Simulation summary

According to r2SCAN+rVV10, HfS₃Sn (space group Pnma) has a mean surface energy of the equilibrium shape of 0.34 J/m², a share of the equilibrium shape on its main form of face of 41 %, a flatness of the equilibrium shape of 1.26, an elongation of the equilibrium shape of 2.44, a sphericity of the equilibrium shape of 0.80 and a formation energy of a 5 nm particle of -1.230 eV per atom.
According to r2SCAN, LiO₃V (space group Pnma) (remark: with most of the surface rearranged) has a mean surface energy of the equilibrium shape of 0.42 J/m², a share of the equilibrium shape on its main form of face of 55 %, a flatness of the equilibrium shape of 1.26 and a formation energy of a 5 nm particle of -2.433 eV per atom.
At the r2SCAN+rVV10 level, KLiO₂₁Si₁₀ (space group P2/c) shows a mean surface energy of the equilibrium shape of 0.48 J/m², a share of the equilibrium shape on its main form of face of 41 %, a flatness of the equilibrium shape of 2.7, an elongation of the equilibrium shape of 2.32, a sphericity of the equilibrium shape of 0.64 and a formation energy of a 5 nm particle of -2.881 eV per atom.
At the r2SCAN level, Ba2Ta4Nb3O8S2 (space group I4/mmm) shows a mean surface energy of the equilibrium shape of 0.61 J/m², a share of the equilibrium shape on its main form of face of 70 %, a flatness of the equilibrium shape of 4.48, an elongation of the equilibrium shape of 1, a sphericity of the equilibrium shape of 0.63 and a formation energy of a 5 nm particle of -2.281 eV per atom.
According to r2SCAN, TiO2 (space group P-31m) has a mean surface energy of the equilibrium shape of 0.91 J/m², a share of the equilibrium shape on its main form of face of 61 %, a flatness of the equilibrium shape of 1.29, an elongation of the equilibrium shape of 1, a sphericity of the equilibrium shape of 0.94 and a formation energy of a 5 nm particle of -3.187 eV per atom. Experiment gives TiO2 (rutile, P42/mnm) a mean surface energy of 2.2 J/m² (calorimetry).
At the r2SCAN+rVV10 level, Si₂Zr (space group P6₂22) (remark: with most of the surface rearranged) shows a mean surface energy of the equilibrium shape of 1.38 J/m², a share of the equilibrium shape on its main form of face of 80 %, a flatness of the equilibrium shape of 1, an elongation of the equilibrium shape of 1.02, a sphericity of the equilibrium shape of 0.93 and a formation energy of a 5 nm particle of -0.336 eV per atom.
At the r2SCAN+rVV10 level, CCsPr₃Te₃ (space group P6₃/m) shows a mean surface energy of the equilibrium shape of 0.26 J/m², a share of the equilibrium shape on its main form of face of 81 %, a flatness of the equilibrium shape of 1, an elongation of the equilibrium shape of 3.06, a sphericity of the equilibrium shape of 0.80 and a formation energy of a 5 nm particle of -1.180 eV per atom.
According to r2SCAN+rVV10, Be₄Hf₄PbTe₄ (space group C2/m) has a mean surface energy of the equilibrium shape of 0.51 J/m², a share of the equilibrium shape on its main form of face of 67 %, a flatness of the equilibrium shape of 4.5, an elongation of the equilibrium shape of 1.05, a sphericity of the equilibrium shape of 0.65 and a formation energy of a 5 nm particle of -0.387 eV per atom.